Computed values

According to PET-MAD-S 1.6 (machine-learned potential), Hf2Ti2CN3 in Cm (-0.8% biaxial strain in the (001) plane) has a volume of 10.7 Å³ per atom.
According to LDA, a free-standing 2D crystal of AsP has an ionization energy of 4.48 eV.
According to GGA-PBEsol, CdSe₂Si in P6̄m2 has a calculated band gap of 0.00 eV.
At the PET-OMat-S+D3(BJ) (machine-learned potential) level, AsBi₄ITe₄ in C2/m (biaxial ε_∥ = +3%, (100) plane) shows an energy relative to the unstrained cell of 8.156 meV/atom and a mean in-plane stress, positive in tension of 1.305 GPa.
According to r²SCAN, Ba₂CoO₆V in Pmm2 has a density of states within about 0.2 eV of the Fermi level of 0.208 states/eV per atom, a spin polarisation near the Fermi level of -61.96 % and a largest spin moment on one atom of 2.478 μB.
According to GGA-PBE, SmFe2Ni3P3 in Cmcm has a volume of 13.3 Å³ per atom.
According to LDA, C₃Ge₂Si₅ in R3m (pressure: 2.5 GPa) (remark: doubtful: the k-mesh, or the interpolation on it, may be too coarse) has a density of states within about 0.2 eV of the Fermi level of 0.208 states/eV per atom.
At the MACE-MPA-0 (machine-learned potential) level, ordered Cd₀.₅Hg₀.₅Te in P3m1 shows a formation energy of -0.34 eV per atom.
At the GGA-PBEsol level, Ni₃PtSi₄ in Pm shows a volume of 12.6 Å³ per atom.
According to PET-MAD-S 1.6 (machine-learned potential), GaMg₃P in Pm3̄m has a shear modulus (Hill average) of 20.22 GPa, a Young's modulus (Hill average) of 52.82 GPa, an elastic constant C11 of 96.70 GPa, an elastic constant C12 of 19.65 GPa, an elastic constant C44 of 12.74 GPa and a Poisson's ratio (Hill average) of 0.306.
According to GGA-PBEsol, As₂Hf₃S₃ in P6̄2m has a volume of 19.7 Å³ per atom.
According to r²SCAN, NaO₆ScSe₂ in Pnma ([010]–[100] shear strain: +6.75%) has a shear stress of 0.894 GPa.